SrYSe2F [P4/nmm] was studied in PBEsol, where its ΔHf equals -2.50 eV per atom.
K2Rb2CdP2 [R3m] was studied in r2SCAN+D3(BJ) (remark: doubtful: it includes the strain energy of another functional's geometry), where its ΔHf equals -0.44 eV per atom.
Within SCAN+rVV10, Ga2Al2NP3 [P3m1] (remark: doubtful: it includes the strain energy of another functional's geometry) is found to have a ΔHf of -0.53 eV per atom.
Within HSE06, Ti₃Sb [Pm3̄m, cubic] (remark: doubtful: it includes the strain energy of another functional's geometry) is found to have a ΔHf of -0.40 eV per atom.
Within PET-OMat-S (machine-learned potential), Co₆Fe₅Si [Immm, orthorhombic] is found to have a ΔHf of -0.16 eV per atom.
Within LDA, SrAu2Zn2 [P4/nmm] (remark: doubtful: it includes the strain energy of another functional's geometry) is found to have a ΔHf of -0.46 eV per atom.
Within PBEsol, AuCuIn4 [P4/mmm] is found to have a ΔHf of -0.13 eV per atom.
Within PBEsol, ZnNa₂SiSe₄ [I4̄, tetragonal] is found to have a ΔHf of -0.78 eV per atom.
Within rMS-RPBEl, MnFe4 [Fmmm] (remark: doubtful: it includes the strain energy of another functional's geometry) is found to have a ΔHf of 0.05 eV per atom.
Within HSE06, Ga₂Fe₄Mn₂C [P4/mmm, tetragonal] is found to have a ΔHf of -0.04 eV per atom.
Within PET-OMat-S (machine-learned potential), La3Zn2Al [P4/mmm] is found to have a ΔHf of -0.34 eV per atom.
Within HSE06, Fe3RuAl12 [Amm2] is found to have a ΔHf of -0.22 eV per atom.
NbTaNa₂O₆ [R3, rhombohedral] was studied in RPA@r2SCAN, where its ΔHf equals -2.76 eV per atom.
Within HSE06, ZnSr₂SeO₆ [Fm3̄m, cubic] is found to have a ΔHf of -1.87 eV per atom.
iodide of Millon's base (Hg₂NI) was studied in SOGGA, where its ΔHf equals 0.17 eV per atom.
WLiNaO₄ [R3, rhombohedral] was studied in PBEsol (remark: doubtful: the cell isn't fully relaxed), where its ΔHf equals -2.21 eV per atom.